DFT results

* Ni2Au (space group P4/nmm): r2SCAN V/N 12.9 A^3/atom
* tungsten molybdenum oxide (WMoO4) (space group Cmmm): r2SCAN+U bulk modulus K 234 GPa
* Fe9Ti3O16 (space group C2): r2SCAN+U largest atomic magnetic moment 3.93 μB, magnetization 1.06 T, energy by which FM order is favored over the best competing order -61 meV per magnetic atom
* HfTi2Co4Sn2Sb (space group Imm2), double counting: fixed, bands: r2scan, kelvin: 600: r2SCAN+DMFT at 600 K with a fixed double counting magnetic-ion contribution to the states at the poorer edge of the DMFT gap (0 if there is no gap or a wide band sets it) 0.00 %
* alpha-nickel pyrophosphate (space group P2_1/c): r2SCAN+U bulk modulus K 138 GPa
* molybdenum iron silicide (Mo4Fe3Si5) (space group Amm2), no spin: r2SCAN theoretical density 7.83 g cm⁻³, cohesive energy 5.27 eV/atom, density of states at the Fermi level 0.433 per eV per atom
* Ni-Pt compound NiPt (space group Pmma): r2SCAN magnetic moment 0.68 μB/atom; vs expt.: NiPt (disordered, Fm-3m): saturation moment per atom 0.25 μB (disordered, vibrating sample magnetometer)
* Al2SiN3 (space group Pmn21): r2SCAN V/N 11.1 A^3/atom